Calculated properties

## Y3CuSe6 [P-1], +2% uniaxial strain along [001]
DFT-LDA results
computed E_gap: 0.00 eV

## PtRb2C6N6 [P-31m]
HSE06 hybrid DFT results
computed Eg (direct): 7.314 eV
hole effective mass (harmonic mean over directions): 4.581 m_e

## Mg2SnZnO4 [P2/m], at 8 GPa
BLYP+D3 results
computed E_gap: 0.80 eV

## GaHg2AuSe3S [Cm]
TASK results
CBM effective mass: 0.09 m_e

## SnClI3 [P6_3mc]
B1WC results
computed E_gap: 2.73 eV

## HgInLaS3 [Cmcm]
r2SCAN meta-GGA results
atomic volume: 28.4 A^3/atom

## Cd2HgS2Se [P3m1]
r2SCAN meta-GGA results
lowest zone-centre optic mode frequency (negative when imaginary): 22.87 cm^-1

## rocksaline MoMgN2, +3% biaxial strain in the (0001) plane, other dimensions held
DFT-LDA results
remark: doubtful: the gap is so narrow that the bands may be inverted
hole effective mass (harmonic mean over directions): 0.393 m_e

## Cd4S2SeTe [P3m1], -2% uniaxial strain along [0001]
AM05 results
E_strain: 2.020 meV/atom
axial stress under uniaxial loading (tensile positive): -1.124 GPa

## AlIrO4 [I4_1md], at 5 GPa
r2SCAN meta-GGA results
computed E_gap: 0.00 eV

## RbKZnTe [F-43m]
optB88-vdW results
ΔEf: -0.71 eV atom⁻¹

## Cr3Ti2 [I4/mmm]
SevenNet-0 (machine-learned potential) results
elastic stiffness coefficient c11: 291.6 GPa
elastic stiffness coefficient c12: 154.7 GPa
elastic stiffness coefficient c13: 139.5 GPa
elastic stiffness coefficient c33: 187.8 GPa
elastic stiffness coefficient c44: -3.81 GPa